* Ga diffusion along the Σ11 (113)[1-10] symmetric tilt grain boundary in fcc Cu: DFT (r2SCAN) (remark: this method missed its lab check) migration barrier of the pair of substitutional Ga and a vacancy on Cu sites (along [1-10]) 0.38 eV, migration barrier of the pair of substitutional Ga and a vacancy on Cu sites (along [33-2]) 0.86 eV, migration barrier of the Ga interstitial or interstitialcy (along [1-10]) 0.62 eV, migration barrier of the Ga interstitial or interstitialcy (along [33-2]) 0.84 eV